Q: What does DD-PBE0 on HSE06 geometries give for the N_{i} defect in wurtzite gallium mononitride (charge 0, spin 1/2, about Cs symmetry, nucleus: Ga with 4 N at 1.97 to 2.07 Å, 3.41 Å from the atom with the most spin) (remark: the isotropic part lacks core polarization)?
A: The ⁶⁹Ga isotropic hyperfine coupling is -13.8 MHz and the b(⁶⁹Ga) (axial hf term, A∥ = a + 2b) is 0.06 MHz.

Task: estimate the HSE result for the Zn_{Ga} defect in beta-gallium sesquioxide (space group #12) (charge +1, spin 1, on the Ga site with 4 O at a mean 1.84 Å, about Cs symmetry, nucleus: Ga with 4 O at 1.81 to 1.91 Å, 1.91 Å from the atom with the most spin, mean of 2 alike) (remark: the isotropic part lacks core polarization).
Answer: ⁶⁹Ga isotropic hyperfine coupling -31.9 MHz and b(⁶⁹Ga) (axial hf term, A∥ = a + 2b) 0.42 MHz